Simulation summary

1. Ga2O3 in the amorphous phase, O atom (bonded to 3 Ga at 1.88 to 1.93 Å), quenched structure 3, no defects: HSE06 on r2SCAN geometries (remark: such values missed their lab check; a learned potential made the glass) ¹⁷O quadrupole coupling C_Q (eQV_zz/h) 5.43 MHz
2. amorphous SiO2 with 4.1 OH per nm², reaction O-H* + SiH(NMe2)3 → O-SiH(NMe2)2* + HNMe2 (SiH(NMe2)3 = tris(dimethylamino)silane), 1.45 nm² cell: r2SCAN+rVV10 (remark: this method missed its lab check on barriers; one patch of a glass that a learned potential made; the slab has a lower form) reaction barrier from the adsorbed state 0.61 eV, transition-state energy relative to the separated reactants -0.66 eV
3. monoclinic HfO2 [P21/c], Si on Hf's site next to Ti on Hf's site, charge 0, C1 symmetry: PBEsol at r2SCAN's lattice interatomic distance d_Si–O from the defect Si, averaged over 3 adjacent O atoms 1.681 Å
4. N(CH3)2* + SiI3* formation from SiI3N(CH3)2* on the (210) plane of TiSi with a terminating Si layer (unit cell edges b < c < a): r2SCAN+rVV10//rev-vdW-DF2 (remark: not checked against measurements; an adsorbate has partly split) energy of reaction with all species adsorbed separately -0.95 eV
5. reaction NH2* + NH* → NH3* + N* on Hf/N-terminated HfN(100): rev-vdW-DF2 (remark: the program warned about an electronic state) length of the breaking N-H bond in the transition state 1.44 Å, N-H bond length in the transition state (forming bond) 1.26 Å, absolute value of the transition-state imaginary frequency, frozen slab 1165 cm⁻¹, net adsorbate charge at the transition state from Bader analysis -1.53 e, zero-point energy correction to the forward activation energy -0.09 eV
6. TS3 for Si–O bond cleavage in SiF3-OSi(OH)3 (SiO2 cluster model) by aqueous NH2O⁻, 3 further explicit waters, etchant at 1 mol/L, associative path; at this point: H transfer: ωB97M-V/SMD//B3LYP-D4 WBI of the Si–O bond to the leaving group 0.56, IAO atomic charge at the Si centre 1.92 e, intrinsic atomic orbital (IAO) charge of the departing oxygen -1.05 e
7. clean W(110) surface, reaction HfCpCl3 → C5H4Cl3Hf* + H* (by C-H scission; HfCpCl3 = trichloro(cyclopentadienyl)hafnium) at a full inhibitor layer of acetylacetone (enol) (bound by Hacac → C5H7O2* + ½ H2; 2.7 per nm²), 1.48 nm² periodic slab, gas held at 10 Pa: transition-state theory on optB88-vdW//r2SCAN+rVV10 (remark: not checked against measurements; with estimated vibrations) log10[k(250 °C)/s⁻¹] for the adsorbed precursor state reacting -17.9
8. W-terminated WC-type WC(0001) / bcc Mo(110) junction, stacking listed from the bottom, 14:15 coincidence supercell, up to 1.1% strain, close-packed rows aligned: DFT-r2SCAN (remark: an idealized interface) interlayer spacing (between the lower WC and the upper Mo) 2.33 Å, C–Mo distance of closest approach between WC and the Mo on top of it 3.74 Å, W–Mo distance of closest approach between WC and the Mo on top of it 2.67 Å